GGA-PBEsol gives migration of the B(C)–V(C) pair in cubic diamond (carbon) (path: the lowest for long-range travel, charge -2) (remark: the pair may not be bound; the same calculation in r2SCAN missed its lab check) a migration volume (positive if pressure raises the barrier) of -0.6 Å³, a slope of the migration barrier with tensile biaxial strain in the (001) plane (minimum over orientations) of 3 meV/%, a slope of the migration barrier with tensile biaxial strain in the (001) plane (maximum over orientations) of 73 meV/%, a slope of the migration barrier with tensile strain under uniaxial stress along [110] (minimum over orientations) of -138 meV/% and a slope of the migration barrier with tensile strain under uniaxial stress along [110] (maximum over orientations) of 141 meV/%.

r²SCAN gives migration of the N(C)–V(C) pair in 3C-silicon carbide (space group #216) (path: the lowest for long-range travel, charge +1) (remark: a rival form or path lies close; not checked against measurements) a migration volume (positive if pressure raises the barrier) of 1.6 Å³, a slope of the migration barrier with tensile biaxial strain in the (001) plane (minimum over orientations) of -218 meV/%, a slope of the migration barrier with tensile biaxial strain in the (001) plane (maximum over orientations) of 317 meV/%, a slope of the migration barrier with tensile strain under uniaxial stress along [110] (minimum over orientations) of -160 meV/% and a slope of the migration barrier with tensile strain under uniaxial stress along [110] (maximum over orientations) of 182 meV/%.